First-principles data

MgCd2HgTe4, (11-20) film, about 9 Å thick
functional: BEEF-vdW
ionization energy: 5.50 eV

(010)-oriented K₂BaCd₂Te₄ surface (C2/m, no. 12), 6.9-Å-thick slab
functional: HSE06
ionization energy: 3.50 eV

tolbachite (CuCl₂), isolated sheet, 3 layers thick
functional: r2SCAN+D3(BJ)
ionization energy: 7.09 eV

Hf2SnS5Se, sheet
functional: r²SCAN
ionization energy: 6.60 eV

Ag2CdSiS3Te (Cm), (010) surface, 3.9 Å film
functional: optB88-vdW
ionization energy: 5.36 eV

ZnTe (R3̄m, no. 166), isolated sheet, 1L nanosheet
functional: HSE06+D3
ionization energy: 5.60 eV
lab value: ZnTe (phase not stated): ionisation energy = 5.76 eV (photothreshold)

Cu₂MoSe₄, W_{Mo} in a sheet, sublattice concentration 1/4
functional: vdW-DF3-opt1
ionization energy: 5.34 eV

(112̄0)-oriented BaPbF₆ surface (R3̄, no. 148), 11.1-Å-thick slab
functional: PBEsol+D3(BJ)
ionization energy: 9.02 eV

CsRbPtC2 (P3m1), (11-20) surface, 8.2 Å film
functional: HLE17
ionization energy: 3.01 eV

(001)-oriented Ta₂AlO₆ surface (P4₂/mnm, no. 136), 17.9-Å-thick slab
functional: vdW-DF2
ionization energy: 5.49 eV

(112̄0)-oriented HfTi₂SiC₄ surface (P3m1, no. 156), 5.0-Å-thick slab
functional: HSE06
ionization energy: 4.19 eV

InSbSeTe₂, neutral V_{Se} in a sheet, 35-atom simulation cell
functional: GGA-PBEsol
remark: doubtful
ionization energy: 4.89 eV

(100)-oriented Cs₂CuAuI₆ surface (I4/mmm, no. 139), 16.1-Å-thick slab
functional: HISS
ionization energy: 6.76 eV

In₂TeSe, neutral Te_{Se} in a sheet, 36-atom simulation cell
functional: LDA
remark: doubtful
ionization energy: 5.86 eV

(112̄0)-oriented Ba₂PI surface (R3̄m, no. 166), 9.4-Å-thick slab
functional: GGA-PBEsol
ionization energy: 3.06 eV

(100)-oriented K₂PtSb₂ surface (Cmcm, no. 63), 13.8-Å-thick slab
functional: r2SCAN+rVV10
ionization energy: 2.90 eV

Hf₂PtSe₄Te₂ (Cm, no. 8), isolated sheet, 2 layers thick
functional: r2SCAN+D3(BJ)
remark: doubtful
ionization energy: 5.01 eV

In4PSb3 (R3m), (11-20) surface, 4.5 Å film
functional: GGA-PBEsol
ionization energy: 4.95 eV

(112̄0)-oriented HgZn₃STe₃ surface (P3m1, no. 156), 4.2-Å-thick slab
functional: GGA-PBEsol
ionization energy: 5.60 eV

HfS2, sheet
functional: GGA-PBEsol
ionization energy: 6.30 eV

(001)-oriented MgS₂ surface (Pa3̄, no. 205), 12.1-Å-thick slab
functional: GGA-PBEsol
ionization energy: 5.58 eV

(112̄0)-oriented InGaP₂ surface (R3̄m, no. 166), 9.9-Å-thick slab
functional: r²SCAN
ionization energy: 4.94 eV

(010)-oriented MgSnZn₂O₄ surface (Cm, no. 8), 5.0-Å-thick slab
functional: GGA-PBEsol
ionization energy: 4.84 eV

KGeO6I (P312), (11-20) surface, 7.6 Å film
functional: TM
ionization energy: 6.50 eV

LiH₂N, Ni_{Li} in a sheet, with 12.5% nickel
functional: HSE06
remark: doubtful: the cells may differ in a second way, such as a distortion that only some of them made, so their differences needn't come from the stated change
ionization energy: 3.97 eV

(110)-oriented KAgC₂ surface (P4/mmm, no. 123), 9.0-Å-thick slab
functional: GGA-PBEsol
ionization energy: 5.18 eV

ZrF₄ (Ccce, no. 68), isolated sheet, 3 layers thick
functional: rVV10
ionization energy: 10.00 eV

ScBi₂SbTe₆ (Pm, no. 6), isolated sheet, 2 layers thick
functional: MGGAC
remark: doubtful
ionization energy: 5.71 eV

Cs2KI3 (P-3m1), (11-20) surface, 5.2 Å film
functional: HSE12s
ionization energy: 6.11 eV

(110)-oriented antifluorite Mg₂C surface, 11.5-Å-thick slab
functional: TASK
ionization energy: 3.73 eV

Pt₃NiO₈, neutral V_{O} (next to 1 Ni and 2 Pt) in a sheet, 36-atom simulation cell
functional: AM05
remark: doubtful: the cell isn't fully relaxed
ionization energy: 7.13 eV

(112̄0)-oriented Cs₅CuBi₂ surface (R3̄m, no. 166), 12.9-Å-thick slab
functional: HSE06
ionization energy: 2.26 eV